First-principles data

ZnNaSO4F (No. 15); CAM-B3LYP (remark: without LO-TO splitting); highest zone-center phonon 1175 cm⁻¹
TaScN2O (No. 46); DFT (r2SCAN); electron effective mass 0.41 electron masses
PbGaAlTe4 (P4/nbm); hybrid DFT (HSE06); volume 32.3 Å³ per atom
Sn2Ge3SiN8 (R3m), -1.5% uniaxial strain along [0001]; DFT (r2SCAN); lattice constant a 5.963 Å; lattice constant c 14.52 Å; density 6.637 g/cm³; mean distance to the nearest neighbour 1.928 Å; shortest distance from Sn to its first shell of neighbours 2.003 Å; longest distance from Sn to its first shell of neighbours 2.134 Å
ZrCa6Se8 (No. 225); PET-MAD-S 1.6 (machine-learned potential); volume 27.3 Å³ per atom
YbOCl (No. 166); r2SCAN+D3(BJ) (remark: doubtful: two programs disagree under rVV10; without LO-TO splitting); highest zone-center phonon 466 cm⁻¹
GaCdSbS (No. 160), -1.6% biaxial strain in the (11-20) plane; DFT-PBEsol; volume 26.0 Å³ per atom
InNaTe2 (No. 5); PBEsol on HSE06 bands + spin-orbit coupling; electron mobility at 300 K (mean over directions) 442.3 cm²/(V s); hole mobility at 300 K (mean over directions) 26.79 cm²/(V s)
AlCuCo2 (No. 225), on the lattice of Rh2CuAl; DFT (r2SCAN) (remark: doubtful); lowest optical phonon at the zone centre (negative if imaginary) -151.1 cm⁻¹
K2H2SSe (Pm); rSCAN (remark: doubtful: it includes the strain energy of another functional's geometry); formation energy -0.86 eV per atom
Sn3Si6C (No. 44), +2% biaxial strain in the (001) plane; DFT (r2SCAN) (remark: without LO-TO splitting); highest zone-center phonon 468 cm⁻¹
tetragonal KN3; r2SCAN+D3(BJ); computed smallest direct gap 4.702 eV